Computed values

rhombohedral RhYF6 [R-3], Pt replacing Rh (Pt_Rh), 1/4 substitution by GGA-PBEsol => net spin moment of the cell 1 μB, largest spin moment on one atom 0.585 μB